DFT results

At the HSE06 level, Tm2Hf2O7 (space group P1) (remark: 4f levels left out) shows a calculated least direct gap of 5.57 eV.
At the r2SCAN+rVV10 level, Ag2AlF5 (space group Immm) shows a density of 5.54 g/cm³, an energy above competing phases of -5 meV/atom and a cohesive energy of 4.38 eV/atom.
According to HSE06, Cr3BO6 (space group Pnma) has a calculated least direct gap of 4.26 eV.
According to r²SCAN, NaSb(PO4)2 (space group C2/m) has a formation energy of -2.12 eV per atom.
At the r²SCAN level, Ag4CuCd7In4Se15I(11-1) (space group P1) shows a surface energy of 0.35 J/m².
At the r²SCAN level, SrHf3N4 (space group R-3m) shows a volume of 12.8 Å³ per atom.
According to PBEsol, Mn4ScN5(010) (space group Immm) has a surface energy of 0.89 J/m².
At the HSE06 level, Sn12Ge2IrTaO32 (space group Fmmm) shows a formation energy of -1.69 eV per atom.
According to a learned potential, on a structure that the potential relaxed and DFT didn't, Sc3N5 (space group P4/mmm) has a volume by a learned potential, on a structure that it relaxed and DFT didn't of 12.90 Å³ per atom, a formation energy by a learned potential, on a structure that it relaxed and DFT didn't of -1.402 eV per atom and an energy above rivals by a learned potential, on a structure that it relaxed and DFT didn't of 203 meV per atom.
At the r2SCAN+rVV10 level, a neutral Ba vacancy in Ba5BeB2N6 (space group P4/mmm) (remark: unsure) shows a change of the net moment by a vacancy of 0.00 μB.
At the PBEsol level, SnTaS2(0001) (space group R-3m) shows a work function of 5.88 eV.
According to r2SCAN+U, BaCaFe2O5 (space group P4/mmm) has a formation energy of -2.42 eV per atom.